Simulation summary

Formula & Symmetry & Case & Theory & Remark & Result \\
\hline
F1 In1 O3 Se1 & P21/m, monoclinic & phosphorus dopant on an oxygen site (P_{O}) (2-fold site), substituted fraction x = 1/12 & HSE & - & energy of substitution 4.68 eV \\
IrCo$_{2}$Al & - & (110) surface slab, t ≈ 7 Å, outermost Al atoms replaced with Ag & GGA-PBEsol & - & net spin moment 0.35 μB/atom \\
Cs2 I6 U1(10-10) & P-3m1, trigonal & thickness t = 14.3 Å & GGA-PBEsol & doubtful & N(E) within ~0.2 eV of E$_{F}$ 1.270 states/eV per atom; near-E$_{F}$ spin polarization 100 % \\
V$_{4}$ZnGeC$_{2}$ & P-6m2 & - & mBEEF & - & N(E) within ~0.4 eV of E$_{F}$ 0.656 states/eV per atom \\
ZrPdSn & P6$_{3}$/mmc & Pd$_{\mathrm{Sn}}^{0}$, 36-site supercell & BEEF-vdW & - & N(E) within ~0.4 eV of E$_{F}$ 0.568 states/eV per atom \\
YAu2Si2 & I4/mmm & In substituting for Si, 1 in 10 & r²SCAN & - & N(E) within ~0.4 eV of E$_{F}$ 0.251 states/eV per atom \\
Sr$_{3}$Ta$_{2}$O$_{8}$ & R-3m & - & DFT-LDA & - & electron band mass 0.42 mₑ \\
W$_{2}$Mo & I4/mmm & - & HSE & - & theoretical E$_{g}$ 0.00 eV \\
BaNbRhO6 & P312 & (11-20) surface, 7.9 Å film & GGA-PBEsol & - & surface energy γ 0.54 J m-2 \\
TiSn$_{3}$NbS$_{10}$ & P3m1 & Ti$_{\mathrm{Sn}}^{0}$ (site 2 of 3), 45-site supercell & r²SCAN & - & N(E) within ~0.4 eV of E$_{F}$ 0.232 states/eV per atom \\
Y$_{6}$NiSb$_{2}$ & P-62m & - & GGA-PBEsol & - & N(E) within ~0.4 eV of E$_{F}$ 1.217 states/eV per atom; near-E$_{F}$ spin polarization 0.32 %; largest single-site spin moment (m$_{max}$) 0.063 Bohr magnetons \\
Y$_{3}$ZnGa$_{3}$Ge$_{2}$ & P31m & V$_{\mathrm{Y}}^{0}$, 27-site supercell & vdW-DF3-opt2 & - & N(E) within ~0.4 eV of E$_{F}$ 0.387 states/eV per atom \\